[ωB97M(2)//PBE0-D3(BJ)] gas-phase reaction WO2Cl2 + HF → WO2FCl + HCl (remark: not checked against measurements; the barrier from the reactants' complex may be much higher): activation enthalpy at 298 K (one step, from separated reactants) = 40.7 kJ/mol
[PBE0-D3(BJ)] gas-phase reaction Si(NMe2)3(StBu) → Si(NMe2)3(SH) + Me2C=CH2 (remark: not checked against measurements): activation enthalpy at 298 K (one step) = 209.4 kJ/mol, activation entropy at 298 K and 1 bar (one step) = 22 J/(mol K)
[PBE0-D3(BJ)] gas-phase reaction Ru(EtCp)(dmpd) + HF → Ru(dmpd)F + EtCpH, dmpd: 2,4-dimethylpentadienyl (remark: not checked against measurements; the saddle lies below the separated products; the barrier from the reactants' complex may be much higher): activation enthalpy at 298 K (one step, from separated reactants) = 130.0 kJ/mol, activation entropy at 298 K and 1 bar (one step, from separated reactants) = -141 J/(mol K)
[PBE0-D3(BJ)] gas-phase reaction GaCl2(NEt2) → GaHCl2 + EtN=CHMe (remark: not checked against measurements): activation enthalpy at 298 K (one step) = 155.7 kJ/mol, activation entropy at 298 K and 1 bar (one step) = -10 J/(mol K)
[PBE0-D3(BJ)//ωB97X-D3(BJ)] the gas-phase protolysis NbBr5 + HI → NbBr4I + HBr (remark: the same calculation in ωB97M-V missed its lab check on activation energies): activation enthalpy at 298 K (from separated reactants, singlet path) = 7.7 kJ/mol
[PBE0-D3(BJ)//ωB97X-D3(BJ)] silyl-transfer reaction TaI5 + SiH4 → Ta(SiH3)I4 + HI in the gas phase (remark: not checked against measurements; the saddle lies below the separated products): activation enthalpy at 298 K (from separated reactants, singlet path) = 90.8 kJ/mol
[r2SCAN+rVV10//PBE0-D3(BJ)] gas-phase reaction Ir(EtCp)(chd) → Ir(CH3)(chd) + cyclo[C(CH2)CHCHCHCH], chd: 1,3-cyclohexadiene (remark: the same calculation in ωB97M-V missed its lab check on main-group barriers; the saddle lies below the separated products): activation enthalpy at 298 K (one step) = 298.4 kJ/mol
[PBE0-D3(BJ)] gas-phase reaction SiF3(NHiPr) → SiF3(NH2) + propene (remark: not checked against measurements): activation enthalpy at 298 K (one step) = 286.7 kJ/mol, activation entropy at 298 K and 1 bar (one step) = -3 J/(mol K)